crystal	case	method	remark	result
baddeleyite-type HfO2	Sn_Hf–Cu_i, charge +1, atom: Cu with 4 O at 1.92 to 2.41 Å, 1 Sn at 2.54 Å and 3 Hf at 2.68 to 2.82 Å, part of the defect	HSE06 ΔSCF on r2SCAN geometries	such values missed their lab check, which had only other elements	Cu 2p core-level shift with respect to Cu_Hf in the -3 charge state 3.13 eV
GaAs	Cu_Ga–Te_As, charge -1, atom: Cu with 3 As at 2.34 Å and 1 Te at 2.56 Å, part of the defect	HSE06 ΔSCF on r2SCAN geometries	such values missed their lab check, which had only other elements; one k-point can split like atoms by about 0.3 eV	Cu 2p core-level shift with respect to Cu_Ga in the -2 charge state 0.41 eV